hydroxylated monoclinic-phase ZrO2(-111) at 4.5 bridging OH per nm², reaction O-AlEt2* + H2O → O-AlEt(OH)* + C2H6 (co-reactant's ligand exchange; following O-H* + AlEt3 → O-AlEt2* + C2H6; the grafted Al is bonded to two O of the surface), simulation cell of area 1.33 nm²
functional: rev-vdW-DF2//r²SCAN+rVV10
remark: not checked against measurements; other bonds change too
reaction energy with reactants and products at infinite separation: -1.99 eV
reaction energy from isolated reactants to adsorbed products (before desorption): -2.25 eV
ΔE for desorption of the volatile product: 0.26 eV

ordered Hf0.5Zr0.5O2 [Pc], lanthanum replacing zirconium neighboring silicon replacing hafnium, polar orthorhombic phase, Hf and Zr in alternate (001) planes, charge 0, spin 1/2, about C1 symmetry, nucleus: Si with 4 O at 1.66 to 1.70 Å, part of the defect, 2.81 Å from the atom with the most spin
functional: PBEsol on HSE06 geometries
remark: a lower, rearranged state exists
spin-up minus spin-down electron count in the atom's Voronoi cell: -0.001 electrons